First-principles data

1. VTa4NbC6 [P3m1]: optB88-vdW density of states within about 0.4 eV of the Fermi level 0.376 states/eV per atom
2. YBiSbInO<sub>6</sub> [R3, rhombohedral], at 2 GPa: GGA-PBEsol computed smallest direct gap 2.721 eV
3. Bi<sub>2</sub>O<sub>2</sub>S (bismuth oxysulfide) [Pnnm, orthorhombic]: r2SCAN meta-GGA (remark: without LO-TO splitting) highest zone-center phonon frequency 547 cm⁻¹
4. In<sub>4</sub>GaP<sub>4</sub>Bi [Imm2, orthorhombic]: SOGGA formation energy -0.08 eV per atom
5. Ta<sub>4</sub>Co<sub>3</sub> [P6/mmm, hexagonal]: EAM (force field) lowest optical phonon at the zone centre (negative if imaginary) 74.39 cm⁻¹
6. RbSnInBr<sub>4</sub>Cl<sub>2</sub> [C2, monoclinic], -2.4% biaxial strain in the (001) plane: PET-OMat-S (machine-learned potential) energy relative to the unstrained cell 3.543 meV/atom, mean in-plane stress, positive in tension -0.592 GPa
7. W<sub>3</sub>Rh<sub>2</sub>Pt [P3m1, trigonal]: r2SCAN meta-GGA density 17.44 g/cm³, mean distance to the nearest neighbour 2.718 Å, lattice constant a 2.765 Å, lattice constant c 13.69 Å, mean distance from the W site to its 12 nearest neighbours 2.783 Å
8. Ba2SnBiO6 [Fm-3m]: OFR2 density of states within about 0.2 eV of the Fermi level 0.109 states/eV per atom
9. NaLi<sub>2</sub>AgI<sub>4</sub> [I-42m, tetragonal]: HSE06 hybrid DFT computed band gap 4.23 eV
10. BaNiZnH<sub>6</sub> [P-6m2, hexagonal]: r2SCAN meta-GGA density of states within about 0.2 eV of the Fermi level 0.097 states/eV per atom
11. CaPdAl6 [P4/mmm]: r2SCAN meta-GGA volume 19.3 Å³ per atom
12. Ga<sub>2</sub>Al<sub>2</sub>As<sub>3</sub>Sb [C2, monoclinic], -3% biaxial strain in the (001) plane: r2SCAN meta-GGA (remark: without LO-TO splitting) highest zone-center phonon frequency 375 cm⁻¹
13. AlIn3P2AsSb [P1], +1% uniaxial strain along [010]: DFT-LDA computed smallest direct gap 0.291 eV
14. YSi<sub>2</sub> (yttrium disilicide) [P6/mmm, hexagonal], +3.6% uniaxial strain along [1-100], other dimensions held: DFT-LDA (remark: without LO-TO splitting) highest zone-center phonon frequency 387 cm⁻¹
15. Pb<sub>2</sub>Ge<sub>2</sub>SeTe<sub>3</sub> [R-3m, rhombohedral]: r2SCAN+rVV10 hole mass (harmonic mean over directions) 0.066 m_e
16. SnHfS<sub>4</sub> [R3m, rhombohedral]: rVV10 formation energy -0.84 eV per atom
17. Y<sub>2</sub>VBiO<sub>8</sub> [I-4m2, tetragonal]: r2SCAN meta-GGA formation energy -2.64 eV per atom
18. B2 NiMn [Pm-3m, cubic], +1.5% uniaxial strain along [001]: PET-OMat-S (machine-learned potential) (remark: without LO-TO splitting) highest zone-center phonon frequency 244 cm⁻¹
19. In<sub>2</sub>Al<sub>4</sub>N<sub>3</sub>As<sub>3</sub> [P3m1, trigonal], on the lattice of In2Al4N3P3: GGA-PBEsol (remark: without LO-TO splitting) highest zone-center phonon frequency 716 cm⁻¹
20. HfPdAgSi2 [I-4m2]: PET-OMat-S (machine-learned potential) lowest optical phonon at the zone centre (negative if imaginary) 70.48 cm⁻¹
21. white tin (tin), +2% biaxial strain in the (110) plane, other dimensions held: PET-OMAD-S (machine-learned potential) lowest optical phonon at the zone centre (negative if imaginary) 39.80 cm⁻¹
22. WCu<sub>2</sub>Ni [Pmmm, orthorhombic]: r2SCAN meta-GGA (remark: doubtful) mean Fermi velocity 3.633 10⁵ m/s
23. WV2B6 [P6/mmm]: GGA-PBEsol elastic constant C33 494.1 GPa, elastic constant C44 205.3 GPa, Poisson's ratio (Hill average) 0.220, longitudinal speed of sound in a polycrystal 8.674 km/s, transverse speed of sound in a polycrystal 5.200 km/s, elastic Debye temperature 855.2 K
24. CdHgZn<sub>2</sub>S<sub>4</sub> [Cm, monoclinic], +1.5% uniaxial strain along [010]: HLE16 computed smallest direct gap 2.253 eV